Calculated properties

Formula & Space group & Case & Functional & Remark & Result \\
\hline
IrTa$_4$ & I4/m & - & DFT-r2SCAN & - & density of states within about 0.2 eV of the Fermi level 0.545 states/eV per atom \\
Cu$_4$MoTi$_5$ & P4/mmm & with the lattice vectors of Ti$_5$MoRu$_4$ & DFT-PBEsol & - & density of states within about 0.2 eV of the Fermi level 1.037 states/eV per atom; spin polarisation near the Fermi level 4.13 %; largest spin moment on one atom 0.580 μB \\
Ru$_8$Si & I4/mmm & - & DFT-HSE06 & - & density of states within about 0.2 eV of the Fermi level 0.620 states/eV per atom \\
PdPtCoSi$_3$ & P4mm & at 20 GPa & DFT (LDA) & - & density of states within about 0.2 eV of the Fermi level 0.460 states/eV per atom \\
Al$_2$Ni$_3$PdHf$_2$ & P3m1 & -1% axial strain in the [11$\bar{2}$0] direction & vdW-DF2 & - & density of states within about 0.2 eV of the Fermi level 0.611 states/eV per atom \\
Cu$_2$AgNi & P2/m & +1% biaxial strain parallel to (100) & DFT-PBEsol & - & density of states within about 0.2 eV of the Fermi level 0.506 states/eV per atom; mean Fermi velocity 5.133 10⁵ m/s; energy relative to the unstrained cell 2.001 meV/atom; mean in-plane stress, positive in tension 2.754 GPa \\
CoFe$_6$Si & P4/mmm & (110) biaxial strain, ε$_∥$ = +1.5%, ε$_⊥$ = 0 & DFT-r2SCAN & - & density of states within about 0.2 eV of the Fermi level 0.660 states/eV per atom; spin polarisation near the Fermi level -46.96 %; largest spin moment on one atom 2.599 μB \\
Nb$_2$WS$_6$ & P$\bar{6}$m2 & - & GFN1-xTB (tight binding) & doubtful: it relaxed to a cell whose proportions differ from the given one's by over 8% & density of states within about 0.2 eV of the Fermi level 0.564 states/eV per atom; shear modulus (Hill average) 20.73 GPa; Young's modulus (Hill average) 55.95 GPa; elastic constant C11 132.5 GPa; elastic constant C12 32.35 GPa; elastic constant C13 27.25 GPa \\
AlGaNSb & P3m1 & - & DFT-PBEsol & - & density of states within about 0.2 eV of the Fermi level 0.376 states/eV per atom; mean Fermi velocity 5.436 10⁵ m/s \\
YPt2Ge2 & P4/nmm & - & DFT-PBEsol & - & density of states within about 0.2 eV of the Fermi level 0.550 states/eV per atom \\
Fe$_3$Ni & R$\bar{3}$m & - & DFT-PBEsol & - & density of states within about 0.2 eV of the Fermi level 1.001 states/eV per atom; mean Fermi velocity 2.977 10⁵ m/s; spin polarisation near the Fermi level -42.37 %; largest spin moment on one atom 2.458 μB \\
Hf2VWC4 & C2/m & on the lattice of Hf2NbWC4 & DFT-PBEsol & - & density of states within about 0.2 eV of the Fermi level 0.379 states/eV per atom \\